First-principles data

Ba-Hg compound BaHg₃ in Pm3̄m, No. 221 by PBEsol => min. optical phonon freq. at Γ (imag. as negative) 15.81 1/cm
Ga₂AlN₂Sb in P3m1, No. 156 by PBE => min. optical phonon freq. at Γ (imag. as negative) 43.15 1/cm